Calculated properties

PbSnSTe (#160) by PET-OMAD-S (machine-learned potential) (remark: without LO-TO splitting) => maximum zone-center phonon frequency (no LO-TO splitting) 165 cm^-1
MoCoSi (F-43m) by MS2 => formation energy per atom -0.1 eV/atom
CoNiGeSi (#11), under biaxial strain of -4.5% in the (001) plane, other dimensions fixed by PBEsol => mean nearest-neighbour distance 2.220 Å, shortest center-to-vertex distance in the Ge coordination polyhedron 2.271 Å, maximum distance from Ge to its first-shell neighbors 2.551 Å
CaCr2PAs (P3m1), at 4 GPa by LDA (remark: doubtful) => volume 16 A^3/atom
Ga<sub>2</sub>TeSe (#156), +0.8% (0001) biaxial strain by MACE-MPA-0+D3(BJ) (machine-learned potential) => volume 27 A^3/atom
Ba<sub>2</sub>SbVO<sub>6</sub> (#225) by PET-OMat-S (machine-learned potential) => lowest Γ-point phonon frequency excluding acoustic modes (imaginary reported as negative) 118.1 cm^-1
silver by GFN1-xTB (tight binding) => isotropic shear modulus μ (Hill approximation) 21.12 GPa, E<sub>Hill</sub> 59.65 GPa, c<sub>11</sub> 131.0 GPa, c<sub>12</sub> 104.4 GPa, c<sub>44</sub> 28.79 GPa, Hill-averaged Poisson ratio 0.412; vs experimental value: shear modulus 30 GPa (polycrystal, annealed, commercial purity), Young's modulus 75.8 GPa (fcc), C11 124 GPa (single crystal, 300 K), C12 93.4 GPa (single crystal, 293 K), C44 45.5 GPa (fcc, single crystal), Poisson's ratio 0.37 (fcc, 298 K)
SiGe (#166), under biaxial strain of -1.5% in the (11-20) plane, other dimensions fixed by PBE0@PBE => calculated bandgap energy 1.4 eV; vs experimental value: Si0.5Ge0.5 (alloy, amorphous): optical gap 1.43 eV (film, hydrogenated a-Si,Ge:H, about 50 at.% Ge, magnetron sputtered, Tauc plot)
TiZr<sub>2</sub>TaSi<sub>4</sub> (#25) by PET-OMat-S (machine-learned potential) (remark: without LO-TO splitting) => maximum zone-center phonon frequency (no LO-TO splitting) 387 cm^-1
zinc-blende CuCl (F-43m), +1.5% biaxial strain in the (110) plane, other dimensions held by GFN1-xTB (tight binding) => lowest Γ-point phonon frequency excluding acoustic modes (imaginary reported as negative) 207.7 cm^-1
Be2YNbSi2 (P-3m1), -1% biaxial strain in the (0001) plane by MACE-MPA-0 (machine-learned potential) => strain energy 2.688 meV/atom, average of the two in-plane principal stresses (tension taken as positive) -2.926 GPa
Pb<sub>4</sub>Sn<sub>2</sub>Se<sub>4</sub>TeS (#38) by LDA (remark: doubtful: it includes the strain energy of another functional's geometry) => formation energy per atom -0.4 eV/atom